Calculated properties

Formula & Symmetry & Case & Functional & Result \\
\hline
Ba2SnSe3F2 (101) surface & Pnma & - & r2SCAN+rVV10 & surface energy γ 0.57 J/m^2 \\
Sc6Pd6CuAl16 & Immm & - & DFT-r2SCAN & compression modulus 121 GPa \\
Sc2HfZr6N9 (11-22) surface & P-31m & slab: large & RPBE & DFT-RPBE adsorption energy E_ads of H -0.18 eV \\
monoclinic Ga2S3 & Cc & - & r2SCAN+rVV10, without spin-orbit coupling, at 300 K & DOS effective mass of electrons m_de 0.28 m_0; DOS effective mass m_d* for holes 2.73 m_0 \\
LiSrYbAlSbSe2 & R-3m & - & DFT-r2SCAN & density 5.20 g cm⁻³; E_compound − E_competing phases 43 meV atom⁻¹; cohesive energy of the solid 3.85 eV per atom \\
CoCu2Be8Al & R3m & - & DFT-r2SCAN & compression modulus 151 GPa \\
LaCoAl (101) surface & Pnma & - & DFT-r2SCAN & surface energy γ 0.87 J/m^2 \\
GdCu5In (10-11) surface & R-3m & - & DFT-r2SCAN & surface energy γ 1.39 J/m^2 \\